Calculated properties

At the optPBE-vdW level, a La substitutional on Sr in Ir4YSr (space group F-43m) (sublattice concentration 1/4) shows a DOS near EF (about ±0.4 eV) of 0.795 states/eV per atom.